Simulation summary

Task: estimate the r²SCAN+rVV10 result for the (211) surface of SrI2 (strontium iodide) (Pbca, orthorhombic).
Answer: surface energy σ 0.3 J/m^2